compound	case	method	remark	result
the aqueous cleavage of the Ge-H bond of Ge(GeH3)3-H (a cluster model of germanium) by HF2⁻ with NH4⁺	3 further explicit waters, etchant at 1 mol/L, its parts already together, direct path with no adduct	ωB97M-V/C-PCM//B3LYP-D4	this method missed its lab check	ΔGRC relative to isolated reactants (T = 25 °C) 40.9 kJ mol⁻¹; Gibbs free energy of activation for Ge–F bond formation, Ge–H bond cleavage and H transfer at 25 °C relative to the separated reactants 147.2 kJ mol⁻¹; G_rel of the product complex (25 °C, reference: infinitely separated reactants) 28.3 kJ mol⁻¹
adsorbate-free Al(111)	O atom (bonded to 3 Al of the surface; one of 2 alike) of the adsorbed product of the step O2 → O* + O* (O2 dissociates at its O-O bond), coverage 0.91 × 10¹⁴ cm⁻²	r2SCAN on r2SCAN+rVV10 geometries	the product may have lower forms	ground-state q_Bader(O) -1.75 e; net Bader charge of the core-ionized oxygen atom, core-hole charge included -1.07 e; increase in the adsorbate's Bader electron population with the core hole (an overestimate of the charge transfer) 0.33
wurtzite gallium nitride	B-for-Ga substitution adjacent to a Ca-for-Ga substitution, charge -1, Cs symmetry, local vibrational mode: the 7th highest of 8 found about its light atoms, in a phonon gap	r²SCAN	the structure may be metastable in r2SCAN	angle between the c axis and the displacement of the defect B atom 79 °
Ge•(Si₂Ge) dangling bond near the relaxed Si0.5Ge0.5(001)/SiO2 boundary	0.5 Å into the Si0.5Ge0.5 from interface 2, total charge +1, reaction: Ge-H + H in a bond of the channel → bare Ge + H2	HISS	one path at one site in one model; the same calculation in HSE06 missed its lab check	reverse energy barrier 0.84 eV
Si(100)-(2×1), with one H on each dimer atom	band of the symmetric C-H stretch of CH3 bonded to C (one mode per cell) at the reacting site after the step Si-H* + Si(nPr)Cl3 → Si-Si(nPr)Cl2* + HCl, 1.2 nm² cell	GGA-PBEsol	not checked against measurements; the product may have lower forms	integrated IR absorption intensity per cell, polarised along the surface normal 6.1 km/mol
α-AlF3(01-12) with one added AlF3 unit	ligand transfer F* + AlCl(CH3)2 → Cl* + AlF(CH3)2, which hands Cl to the added Al atom (originally bonded to 5 F; already with 1 Cl in place of as many F), 1.92 nm² cell	r2SCAN+rVV10	not checked against measurements	binding energy of the reactant on the surface before reaction (negative if bound) -2.21 eV; ΔEr from isolated reactants to desorbed products 0.33 eV; E(adsorbed products) − E(separated reactants) -2.49 eV; reaction energy of the product desorption step 2.82 eV
α-In2Se3-type monolayer of Al2SeTe2 (Se-Al-Te-Al-Te from the bottom)	polar start, lower cation fourfold and upper cation sixfold coordinated, relaxed	HSE06 on r2SCAN+rVV10 geometries	not checked against measurements; another form is lower than the polar one	valence-band maximum (VBM) aligned to the vacuum above the slab (at a fraction 0.22 of the Γ→M line) -5.728 eV; zone-center conduction-band minimum (CBM) measured from the upper-surface vacuum level -4.970 eV
amorphous Ga2O3	one Ar atom, at one cell's bottleneck, in a ring of 5 Ga and 5 O atoms, centred 1.67 Å from the nearest atom of the undisturbed glass, closest contact Ar to O 2.36 Å	transition-state theory on r2SCAN+rVV10	not checked against measurements; a learned potential made the glass; bonds of the glass change; a lower path may be missing; the top is approximate, as no saddle converged; uncertain by an order of magnitude or more; a real film may be far more permeable	decimal logarithm of the permeability P (mol m⁻¹ s⁻¹ Pa⁻¹) of that simulation cell in the dilute-gas limit at 25 °C -94.4; decimal logarithm of the permeability P (mol m⁻¹ s⁻¹ Pa⁻¹) of that simulation cell in the dilute-gas limit at 200 °C -64.9; decimal logarithm of the permeability P (mol m⁻¹ s⁻¹ Pa⁻¹) of that simulation cell in the dilute-gas limit at 400 °C -49.9
a-Al2O3 (7.2 OH/nm²)	band of the O-H stretch of hydrogen-bonded OH bonded to three Al (one mode per cell) at the reacting site before the step O-H* + HfCl4 → O-HfCl3* + HCl, cell area 1.1 nm²	rev-vdW-DF2	such values missed their lab check in r2SCAN+rVV10; one small patch, and a learned potential made the glass; other bonds also changed, which the equation doesn't show	harmonic vibrational wavenumber ν̃ 2046 cm^-1
carbon-doped oxide (SiCOH) with one CH3 per Si (amorphous Si22C22O33H66 model)	reaction Si-O + H2S → Si-SH + H-O of one molecule with one Si-O bond, product of the attack on Si with 3 O and 1 C neighbours, at one 1.64 Å bond chosen for a low-lying transition state, the departing O joined to 2 Si at 127° to the bond	r2SCAN+rVV10	the glass is a bond-switching model	distance between the attacked Si and the leaving O 3.34 angstrom; Si–S_mol distance at the attacked Si 2.17 angstrom; separation of the migrating hydrogen from the molecule-derived sulfur 2.16 angstrom; interatomic distance between the departing O and the migrating H 0.98 angstrom
gas-phase ion-pair formation e⁻ + Ti(CH2tBu)Cl3 → TiCl3⁻ + CH2tBu⁺ (rearranged) + e⁻	-	PBE0-D3(BJ)//ωB97X-D3(BJ)	not checked against measurements	0 K thermochemical threshold energy 6.47 eV
a-SrTiO3	reaction Ti-O + HCl → Ti-Cl + H-O of one molecule with one Ti-O bond, product, at a typical 2.12 Å Ti–O bond, attacked Ti bonded to 5 O, leaving O to 2 Ti and 2 Sr at 97°, 100° and 134° to the bond	r2SCAN+rVV10	a learned potential made the glass; other bonds change too; the molecule falls apart with no barrier	distance between the attacked Ti and the leaving O 2.84 angstrom; Ti–Cl_mol distance at the attacked Ti 2.39 angstrom; separation of the migrating hydrogen from the molecule-derived chlorine 3.43 angstrom; interatomic distance between the departing O and the migrating H 0.98 angstrom